{"formula": "Ta2VPd9", "sg": "P4/mmm", "case": "neutral Pd vacancy (site 3 of 4), 24-atom cell", "xc": "vdW-DF2", "remark": "not the ground state", "mean density of states in a window of roughly ±0.4 eV centred on EF [states/eV per atom]": 0.888, "spin polarization near EF [%]": 43.86, "net spin magnetization integrated over the cell [μ_B]": 6.091, "largest local magnetic moment (spin contribution) [μ_B]": 2.199}
{"formula": "SrTiIr", "sg": "P4/nmm", "xc": "DFT-LDA", "mean density of states in a window of roughly ±0.4 eV centred on EF [states/eV per atom]": 0.915}
{"formula": "Co4Cu", "sg": "I4/mmm", "case": "Va(Co)^0 center (next to 12 Co), calculated in a cell of 25 atoms", "xc": "DFT (r2SCAN)", "mean density of states in a window of roughly ±0.4 eV centred on EF [states/eV per atom]": 0.793, "spin polarization near EF [%]": -66.54, "net spin magnetization integrated over the cell [μ_B]": 35.11, "largest local magnetic moment (spin contribution) [μ_B]": 1.987}
{"formula": "Ta3WS6Te2", "sg": "P1", "case": "Va(S)^0 center (site 4 of 6), calculated in a cell of 24 atoms", "xc": "MS-PBEl", "mean density of states in a window of roughly ±0.4 eV centred on EF [states/eV per atom]": 0.488}
{"formula": "RhIn5", "sg": "Pmma", "case": "Ag(In) center (site 1 of 4), 1 in every 20 substituted", "xc": "hybrid DFT (HSE06)", "mean density of states in a window of roughly ±0.4 eV centred on EF [states/eV per atom]": 0.309}
{"formula": "CaYAgIn", "sg": "F-43m", "case": "Si(In) center, 1 in every 8 substituted", "xc": "DFT (r2SCAN)", "mean density of states in a window of roughly ±0.4 eV centred on EF [states/eV per atom]": 0.457}
{"formula": "As (arsenic)", "sg": "P-3m1", "case": "As(i)^0 center, calculated in a cell of 36 atoms", "xc": "rVV10", "mean density of states in a window of roughly ±0.4 eV centred on EF [states/eV per atom]": 0.166}
{"formula": "Pd6Sn2Te", "sg": "P-62m", "case": "Pd(Sn)^0 center, calculated in a cell of 27 atoms", "xc": "DFT (r2SCAN)", "mean density of states in a window of roughly ±0.4 eV centred on EF [states/eV per atom]": 0.343}
{"formula": "HfNbPt14", "sg": "Cmmm", "xc": "AM05", "mean density of states in a window of roughly ±0.4 eV centred on EF [states/eV per atom]": 0.879}
{"formula": "Ca2Ag", "sg": "I4/mmm", "case": "Li(Ag) center, 1 in every 9 substituted", "xc": "rMS-RPBEl", "mean density of states in a window of roughly ±0.4 eV centred on EF [states/eV per atom]": 0.827}
{"formula": "Cu3NiTe3Se", "sg": "R3m", "xc": "DFT (r2SCAN)", "mean density of states in a window of roughly ±0.4 eV centred on EF [states/eV per atom]": 0.708, "Voigt–Reuss–Hill shear modulus [GPa]": 11.82, "VRH-averaged elastic modulus E [GPa]": 31.44, "energy of mixing ΔE_mix (reference states: Cu3NiTe4 and Cu3NiSe4, both in space group P-43m) [meV atom⁻¹]": -5.423, "Poisson's ratio (Hill)": 0.330, "speed of sound (longitudinal, polycrystalline) [km/s]": 2.697}
{"formula": "Mg6YTi", "sg": "P4/mmm", "xc": "hybrid DFT (HSE06)", "mean density of states in a window of roughly ±0.4 eV centred on EF [states/eV per atom]": 0.479, "spin polarization near EF [%]": -13.06, "largest local magnetic moment (spin contribution) [μ_B]": 1.861}